DFT results

[HSE] silicon, In–Au complex (In_Si–Au_Si), charge -1, spin 1/2, about Cs symmetry, nucleus: Au with 3 Si at 2.35 to 2.39 Å and 1 In at 2.74 Å, part of the defect, 2.38 Å from the atom with the most spin (remark: transition-metal guests' couplings missed their lab check; the orbital term is left out, and may be large): smallest-magnitude principal value of the ¹⁹⁷Au hyperfine tensor = 1.17 MHz, ¹⁹⁷Au principal hyperfine coupling constant of intermediate magnitude = -51.6 MHz, principal component of the ¹⁹⁷Au HFC tensor with the largest absolute value = -61.5 MHz, core-polarisation part of the ¹⁹⁷Au Fermi-contact coupling = -4.67 MHz